[HSE06 hybrid DFT] HfMoCr4 (space group #216), neutral V_{Cr} center, 24-atom supercell, elemental reference states (remark: doubtful: it includes the strain energy of another functional's geometry): formation energy = 1.9 eV
[DFT-LDA] MgNi4As2 (space group #136): density of states within about 0.4 eV of the Fermi level = 0.610 states/eV per atom
[r2SCAN meta-GGA] LiSrSb (space group #129): elastic constant C44 = 27.62 GPa, Poisson's ratio (Hill average) = 0.207, longitudinal speed of sound in a polycrystal = 4.037 km/s, transverse speed of sound in a polycrystal = 2.453 km/s, elastic Debye temperature = 266.2 K
[r2SCAN+D3(BJ)-ATM] ω-titanium, Al_{Ti} center (14-fold site), sublattice concentration 1/36: density of states within about 0.4 eV of the Fermi level = 0.969 states/eV per atom
[HSE06 hybrid DFT] Li4Cl3Br (space group Pm-3m), neutral Li vacancy (next to 6 Cl), 32-atom cell, from the pure elements (remark: doubtful: it includes the strain energy of another functional's geometry): formation energy = 5.5 eV
[r2SCAN meta-GGA] lithium cuprate (space group #12), S_{O} center, sublattice concentration 1/12: net spin moment of the cell = 6 μB, largest spin moment on one atom = 0.643 μB
[vdW-DF2] Bi3O4Br (space group P4/mmm), neutral Bi vacancy (8-fold site), 32-atom cell: computed widest gap near the Fermi level = 0.690 eV, computed gap between filled and empty levels = 0.000 eV
[r2SCAN+SOC] BaCuBiTe3 (space group #11), (010) slab, slab thickness = 13.2 Å (remark: doubtful: it includes the strain energy of another functional's geometry): surface energy = 0.3 J/m2
[HSE06 hybrid DFT] HfSnO4 (space group P-421m), Ga substituting for Sn, 1 in 4: computed widest gap near the Fermi level = 3.809 eV, computed gap between filled and empty levels = 0.502 eV, largest spin moment on one atom = 0.342 μB
[HISS] WMoAl2N4 (space group P3m1), (11-20) surface, 4.5 Å film: computed band gap = 0.7 eV
[DFT (PBEsol)] AgInTe2 (space group P3m1): lattice constant a = 4.546 Å, lattice constant c = 7.367 Å, density = 6.018 g/cm³, mean distance to the nearest neighbour = 2.732 Å, shortest distance between two atoms = 2.689 Å; vs experiment: AgInTe2 (chalcopyrite, I-42d): density = 6.12 g/cm³ (X-ray)
[DFT-LDA] Ge5Si2 (space group #74), neutral V_{Si} center, 28-atom supercell, Si-rich conditions (remark: doubtful: it includes the strain energy of another functional's geometry): formation energy = 2.2 eV
[HSE06 hybrid DFT] Sr2Al2O5 (space group #46): density = 4.586 g/cm³, mean distance to the nearest neighbour = 1.977 Å, lattice constant a = 14.90 Å, lattice constant b = 5.548 Å, lattice constant c = 5.417 Å, mean distance from Sr to its 7 nearest neighbours = 2.548 Å
[r2SCAN meta-GGA] Ta4Al5 (space group #139), neutral V_{Ta} center, 27-site supercell: mean outward shift of the defect site's first shell of neighbours = -0.039 Å, largest shift of a host atom = 0.107 Å
[DFT-LDA] CoGaGe, slab model of the (110) surface, thickness ≈ 10 Å, indices referred to the ordered cell, Ni substituted for the outermost Co: computed band gap = 0.0 eV
[SevenNet-l3i5 (machine-learned potential)] WNi3Pt3Cu5 (space group Cm): shear modulus (Hill average) = 54.24 GPa, Young's modulus (Hill average) = 148.8 GPa, highest zone-centre vibration of the computed cell = 230.7 cm⁻¹, energy of mixing from WPt6Cu5 and WNi6Cu5 in the Cmmm structure = -15.51 meV/atom, Poisson's ratio (Hill average) = 0.372, longitudinal speed of sound in a polycrystal = 4.444 km/s
[HSE06 hybrid DFT] CoPt2Cu (space group #123): density of states within about 0.2 eV of the Fermi level = 0.361 states/eV per atom, spin polarisation near the Fermi level = -29.00 %, largest spin moment on one atom = 2.436 μB
[HSE12] Ti3S (space group #63), (110) slab, slab thickness = 9.4 Å: density of states within about 0.2 eV of the Fermi level = 0.339 states/eV per atom
[HSE06 hybrid DFT] RuSbAs (space group #14), (110) slab, slab thickness = 12.4 Å: computed smallest direct gap = 0.375 eV
[vdW-DF-cx] Nb2W2Mo3 (space group #12), (100) slab, slab thickness = 14.9 Å: work function = 3.6 eV
[DFT (PBEsol)] MoCuAl2 (space group Cmmm), neutral Al vacancy, 32-atom cell, from the pure elements: formation energy = 2.7 eV
[vdW-DF-cx] La2Pt2Au (space group #127), (101) slab, slab thickness = 12.1 Å (remark: doubtful): density of states within about 0.2 eV of the Fermi level = 0.592 states/eV per atom
[DFT (PBEsol)] Ta4GaC3 (space group #194), Si_{Ga} center, with 25% silicon: density of states within about 0.4 eV of the Fermi level = 0.319 states/eV per atom
[r2SCAN meta-GGA] Ga2Se2Te (space group I41md), As substituting for Se, 1 in 12: lattice constant a = 7.317 Å, lattice constant c = 10.91 Å, mean distance from the doped site to its 3 nearest neighbours = 2.440 Å, change in volume per atom = 0.043 %
[vdW-DF3-opt1] ZrTiSnS6, nanosheet: electron affinity = 6.0 eV
[HSE06 hybrid DFT] MgPd2Cu, (110) film, about 11 Å thick, with Al for the outermost Cu: computed band gap = 0.0 eV
[PET-OMat-S (machine-learned potential)] V4WRu (space group P4/mmm): bulk modulus = 218 GPa
[DFT (PBEsol)] Zn7S4Se3 (space group #146), As_{Se} center, sublattice concentration 1/6: substitution energy = 2.2 eV
[r2SCAN meta-GGA] Sc4Rh2CoPd (space group #166), (10-10) slab, slab thickness = 3.9 Å: computed band gap = 0.0 eV
[HSE06+D3(BJ)] ordered PtSe1.6Te0.4 (space group #164): density of states within about 0.4 eV of the Fermi level = 0.229 states/eV per atom
[PET-OMat-S (machine-learned potential)] MgCd2HgTe4 (space group Amm2), Zn substituting for Cd, 1 in 8: substitution energy = 0.0 eV
[r2SCAN meta-GGA] ordered MoS1.25Te0.75 (space group #6), Sb_{Te} center (site 1 of 3), sublattice concentration 1/6: net spin moment of the cell = 0.959 μB, largest spin moment on one atom = 0.216 μB